First-principles data

Calculations on the (100) surface plane of IrNb<sub>2</sub>Si<sub>2</sub> in #127 (12.2 Å thick layer) with r²SCAN yield an electronic density of states near the Fermi level (within about 0.2 eV) of 0.570 states/eV per atom.
With r2SCAN+D3(BJ), we obtain for AsS<sub>4</sub>Ti in #10 a formation energy of -0.80 eV atom⁻¹.
Calculations on a neutral vacancy on the C sublattice in CGaHf<sub>2</sub> in #166 (28-atom supercell, elemental reference states) with r²SCAN yield a defect formation enthalpy ΔH<sub>f</sub> of 3.51 eV.
Calculations on the (100) surface plane of Pt<sub>2</sub>Si<sub>2</sub>Zr in #129 (5.8 Å thick layer) with optPBE-vdW (remark: doubtful: it includes the strain energy of another functional's geometry) yield a surface energy σ of 1.71 J/m^2.
With BEEF-vdW, we obtain for Mo<sub>2</sub>RhTi<sub>2</sub> in #139 (remark: doubtful: it includes the strain energy of another functional's geometry) a formation energy of -0.46 eV atom⁻¹.
Calculations on Ca<sub>4</sub>Ir<sub>2</sub>N<sub>4</sub>PdPt in #69 with LDA (remark: doubtful: it includes the strain energy of another functional's geometry) yield a formation energy of -0.97 eV atom⁻¹.
With LDA, we obtain for Cu<sub>5</sub>Zn<sub>6</sub> in #71 an electronic density of states near the Fermi level (within about 0.4 eV) of 0.266 states/eV per atom.
Calculations on the (11-20) surface of CaMg2PBi in P3m1 (8.9 Å film) with HSE yield a computed band gap E<sub>g</sub> of 1.39 eV.
Calculations on a substitutional S impurity at the Te site in As<sub>2</sub>MgPd<sub>7</sub>Te<sub>2</sub> in #139 (1-in-4 replacement) with r²SCAN yield an electronic density of states near the Fermi level (within about 0.4 eV) of 0.404 states/eV per atom.
Calculations on La2IrRhB2N2 in P-4m2 with r²SCAN yield a volume of 14.1 A^3/atom.
With r²SCAN, we obtain for the (110) surface plane of Ag<sub>3</sub>Au<sub>4</sub>Sn<sub>2</sub> in #12 (7.7 Å thick layer) an average distance from each atom to its closest neighbor of 2.819 angstrom, a z<sub>max</sub> − z<sub>min</sub> of the slab's atomic positions of 6.421 angstrom and a smallest interatomic separation of 2.787 angstrom.
Calculations on the (10-10) surface plane of PdSiZr in #189 (5.7 Å thick layer) with r²SCAN yield a surface energy σ of 2.35 J/m^2.
With r2SCAN+rVV10, we obtain for the (100) surface plane of CeOsSi<sub>3</sub> in #107 (10.4 Å thick layer) (remark: doubtful: it includes the strain energy of another functional's geometry) a surface energy σ of 1.81 J/m^2.
Calculations on a (10-10) film of CoSn (about 10 Å thick, with Pb for the outermost Sn) with r²SCAN yield a magnetization M of 0.69 μB/atom.
Calculations on a (010) film of ordered Sr<sub>0.5</sub>Ca<sub>0.5</sub>Ga (~8 Å thick, indexed on the ordered crystal's axes, outermost Ca replaced by Cd) with vdW-DF-C09 (remark: doubtful) yield an electron work function of 2.92 eV.
Calculations on the (100) surface plane of CdHK<sub>2</sub>Sb in #11 (7.1 Å thick layer) with vdW-DF2 yield a surface energy σ of 0.21 J/m^2.
Calculations on Sc4Ga2CN in P-3m1 with r²SCAN yield an a of 3.263 angstrom and a c-axis length of 14.25 angstrom.
With WC, we obtain for the (11-20) surface plane of Al<sub>4</sub>Co<sub>3</sub> in #160 (5.4 Å thick layer) a magnetization M of 0.50 μB/atom.
Calculations on Cu2Al2TeSeS2 in P1 with LDA (remark: doubtful: it includes the strain energy of another functional's geometry) yield a formation energy of -0.65 eV atom⁻¹.
With r²SCAN, we obtain for a substitutional O impurity at the C site in CMo<sub>4</sub>N<sub>4</sub>Ta in #156 (1-in-4 replacement) an a of 2.893 angstrom, a c-axis length of 14.20 angstrom, a mean dopant-site bond length (CN = 6) of 2.232 angstrom and a relative change in volume per atom of 0.253 %.
Calculations on the (001) surface plane of CuNi in #12 (15.4 Å thick layer) with LDA (remark: doubtful: it includes the strain energy of another functional's geometry) yield a surface energy σ of 2.99 J/m^2.
With HSE, we obtain for LaPt<sub>4</sub>Zn in #65 an electronic density of states near the Fermi level (within about 0.4 eV) of 0.328 states/eV per atom.
With vdW-DF3-opt1, we obtain for a substitutional Ag impurity at the Nb site in CNb<sub>2</sub> in #164 (1-in-18 replacement) an electronic density of states near the Fermi level (within about 0.4 eV) of 0.478 states/eV per atom.
With r2SCAN+rVV10, we obtain for a substitutional Mn impurity at the Cu site in CuSr<sub>2</sub> in #140 (1-in-8 replacement) a ΔE<sub>sub</sub> of 0.45 eV.